Computed values

## hexagonal Zr$_{3}$Ni$_{2}$RhZn$_{3}$ [P$\bar{6}$2m, No. 189]
DFT-r2SCAN results
electrons per atom (filled shells, Zn 3d): 9.9
band centre from the Fermi level (filled shells, Zn 3d): -7.28 eV

## NbAs [P-6m2]
DFT-r2SCAN results
mean interband ε2 from 800 to 2500 nm: 22

## orthorhombic Y$_{3}$Zn$_{4}$Sn$_{4}$ [Immm, No. 71]
DFT-r2SCAN results
states at Fermi level with spin-orbit coupling: 0.29 per eV per atom

## tetragonal GdB$_{2}$C$_{2}$ [P4/mbm, No. 127]
DFT-r2SCAN results
log moment slope with log volume: 0.02
hydrostatic bulk modulus: 158 GPa

## hexagonal YbPdTl [P$\bar{6}$2m, No. 189]
DFT-r2SCAN results
elastic constant (C11): 114 GPa
elastic constant (C12): 65.6 GPa
elastic constant (C13): 59.9 GPa
elastic constant (C33): 81.8 GPa
elastic constant (C44): 36.0 GPa

## orthorhombic rubidium difluoroiodate [Pca2$_{1}$, No. 29]
DFT-HSE06 results
computed least direct gap: 5.70 eV
computed band gap with spin-orbit coupling: 5.47 eV
computed least direct gap with spin-orbit coupling: 5.48 eV

## orthorhombic Pd$_{3}$Au$_{2}$Sb [Cmmm, No. 65]
DFT-r2SCAN results
shear modulus: 19.6 GPa
Young's modulus: 56.2 GPa
Poisson ratio: 0.43
density: 13.7 g/cm³
hydrostatic bulk modulus: 131 GPa
universal anisotropy index: 11

## monoclinic trinickel boride [P2$_{1}$/m, No. 11]
DFT-r2SCAN results
plasma frequency: 4.31 eV
rms Fermi velocity: 3.49 ×10⁵ m/s
resistivity times mean free path: 9.74 ×10⁻¹⁶ Ω m²
lowest plasma frequency: 3.92 eV
highest plasma frequency: 4.55 eV
resistivity times mean free path along best axis: 8.78 ×10⁻¹⁶ Ω m²

## tetragonal Pr$_{2}$Zr$_{2}$O$_{5}$Se$_{2}$ [I4/mmm, No. 139]
DFT-r2SCAN results
electron mass (in the ab plane): 0.52 m_e

## Ce2AtBr5 [Pm]
r²SCAN+U results
mean Bader charge (Ce): 1.97 e
mean Bader charge (At): -0.54 e
mean Bader charge (Br): -0.68 e

## orthorhombic CsTl$_{2}$CaCl$_{5}$ [Immm, No. 71]
r²SCAN+rVV10 results
distance to the next valence band: 0.56 eV

## monoclinic RbFeCrF$_{6}$ [C2, No. 5]
r²SCAN+U results
electrons per atom (filled shells, Rb 4p): 6.0
band centre from the valence band top (filled shells, Rb 4p): -9.80 eV
electrons per atom (filled shells, Fe 3d): 6.1
band centre from the valence band top (filled shells, Fe 3d): -3.30 eV
electrons per atom (filled shells, Cr 3d): 3.9
band centre from the valence band top (filled shells, Cr 3d): -3.46 eV

## orthorhombic ZrAuZnSn [Pmmm, No. 47]
DFT-r2SCAN results
states at the Fermi level per eV per atom of its element (Zr 4d): 0.85
states at the Fermi level per eV per atom of its element (Au 5d): 0.084
states at the Fermi level per eV per atom of its element (Zn 3d): 0.008
states at the Fermi level per eV per atom of its element (Sn 5s): 0.006
states at the Fermi level per eV per atom of its element (Sn 5p): 0.12

## CaPt2ZnSi2 [P-3m1]
DFT-r2SCAN results
field gradient Vzz (Ca): -0.62 ×10²¹ V/m²
field gradient's asymmetry (Ca): 0.00
quadrupole coupling size (Ca): 0.608 MHz
highest NQR line (Ca): 0.130 MHz
field gradient Vzz (Zn): 2.77 ×10²¹ V/m²
field gradient's asymmetry (Zn): 0.00

## hexagonal Lu$_{5}$Ni$_{19}$B$_{6}$ [P6/mmm, No. 191]
DFT-r2SCAN results
absorption of a small sphere in water (400 to 700 nm): 18 μm²/μm³
absorption of a small sphere in water (700 to 1350 nm): 4.4 μm²/μm³

## Nb6C2N [P-3m1]
DFT-r2SCAN results
mean Bader charge (Nb): 0.93 e
mean Bader charge (C): -1.90 e
mean Bader charge (N): -1.77 e